First-principles data

According to r²SCAN, tetragonal Sn2O5S [P-421c, No. 114] has an isochoric specific heat capacity (298 K) of 0.413 J g⁻¹ K⁻¹. At the r²SCAN level, monoclinic Gd4B4O11F2 [C2/c, No. 15] shows an isochoric specific heat capacity (298 K) of 0.389 J g⁻¹ K⁻¹. At the r²SCAN level, orthorhombic CuInO5P [Pnma, No. 62] shows an isochoric specific heat capacity (298 K) of 0.480 J g⁻¹ K⁻¹. At the r²SCAN level, rhombohedral SrB2S4 [R-3, No. 148] shows an isochoric specific heat capacity (298 K) of 0.564 J g⁻¹ K⁻¹. According to r²SCAN, rhombohedral RbZn2BO3Cl2 [R32, No. 155] has an isochoric specific heat capacity (298 K) of 0.502 J g⁻¹ K⁻¹. At the r²SCAN level, orthorhombic CuNd2KS4 [Cmcm, No. 63] shows an isochoric specific heat capacity (298 K) of 0.360 J g⁻¹ K⁻¹. According to r2SCAN+rVV10, monoclinic GdK3As2S8 [C2/c, No. 15] has an isochoric specific heat capacity (298 K) of 0.468 J g⁻¹ K⁻¹. At the r²SCAN level, Ba5Re3O15Cl [P63cm] shows an isochoric specific heat capacity (298 K) of 0.309 J g⁻¹ K⁻¹. At the r2SCAN+rVV10 level, hexagonal Am4OBr6 [P63mc, No. 186] shows an isochoric specific heat capacity (298 K) of 0.181 J g⁻¹ K⁻¹. At the r²SCAN level, trigonal CuYSe2 [P3m1, No. 156] shows an isochoric specific heat capacity (298 K) of 0.309 J g⁻¹ K⁻¹. According to r²SCAN, Pr2SiO4Te [Pbcm] has an isochoric specific heat capacity (298 K) of 0.306 J g⁻¹ K⁻¹. At the r2SCAN+rVV10 level, Rb2KH3 [Immm] shows an isochoric specific heat capacity (298 K) of 0.534 J g⁻¹ K⁻¹. At the r2SCAN+rVV10 level, tetragonal AlSb [P42/mnm, No. 136] shows an isochoric specific heat capacity (298 K) of 0.306 J g⁻¹ K⁻¹. At the r2SCAN+rVV10 level, monoclinic CdMgTe2 [Pm, No. 6] shows an isochoric specific heat capacity (298 K) of 0.244 J g⁻¹ K⁻¹. At the r²SCAN level, hexagonal La2O3 [P-3m1, No. 164] shows an isochoric specific heat capacity (298 K) of 0.331 J g⁻¹ K⁻¹. At the r2SCAN+rVV10 level, monoclinic SnSr5Te6 [C2/m, No. 12] shows an isochoric specific heat capacity (298 K) of 0.222 J g⁻¹ K⁻¹. At the r²SCAN level, monoclinic Zn2Ba2ClF7 [P21/m, No. 11] shows an isochoric specific heat capacity (298 K) of 0.471 J g⁻¹ K⁻¹. At the r2SCAN+U level, triclinic BaFeB2O6 [P-1, No. 2] shows an isochoric specific heat capacity (298 K) of 0.532 J g⁻¹ K⁻¹. At the r2SCAN+rVV10 level, monoclinic CuBiO2 [P21/m, No. 11] shows an isochoric specific heat capacity (298 K) of 0.275 J g⁻¹ K⁻¹. At the r²SCAN level, beta-VO5P [Pnma, No. 62] shows an isochoric specific heat capacity (298 K) of 0.689 J g⁻¹ K⁻¹. According to r²SCAN, cubic RuCa6O8 [Fm-3m, No. 225] has an isochoric specific heat capacity (298 K) of 0.649 J g⁻¹ K⁻¹. According to r2SCAN+rVV10, α-HfNBr has an isochoric specific heat capacity (298 K) of 0.227 J g⁻¹ K⁻¹. According to r²SCAN, hexagonal K2GeF6 [P63mc, No. 186] has an isochoric specific heat capacity (298 K) of 0.711 J g⁻¹ K⁻¹. At the r²SCAN level, monoclinic Al2Mg3N4 [C2/c, No. 15] shows an isochoric specific heat capacity (298 K) of 0.848 J g⁻¹ K⁻¹. At the r2SCAN+U level, monoclinic MnBO3 [C2/c, No. 15] shows an isochoric specific heat capacity (298 K) of 0.676 J g⁻¹ K⁻¹. At the r²SCAN level, Mg5CdS6 [C2/m] shows an isochoric specific heat capacity (298 K) of 0.640 J g⁻¹ K⁻¹. According to r²SCAN, hexagonal Be3SrO4 [P-62c, No. 190] has an isochoric specific heat capacity (298 K) of 0.677 J g⁻¹ K⁻¹. According to r²SCAN, orthorhombic CaNaAsO4 [Pnma, No. 62] has an isochoric specific heat capacity (298 K) of 0.659 J g⁻¹ K⁻¹. According to r²SCAN, cubic Be3ZnSe4 [P-43m, No. 215] has an isochoric specific heat capacity (298 K) of 0.411 J g⁻¹ K⁻¹. According to r²SCAN, orthorhombic AgNa3S2 [Ibam, No. 72] has an isochoric specific heat capacity (298 K) of 0.583 J g⁻¹ K⁻¹. According to r2SCAN+U, rhombohedral MoCaF6 [R-3, No. 148] has an isochoric specific heat capacity (298 K) of 0.684 J g⁻¹ K⁻¹. At the r²SCAN level, triclinic Al2CdSeS3 [P1, No. 1] shows an isochoric specific heat capacity (298 K) of 0.447 J g⁻¹ K⁻¹.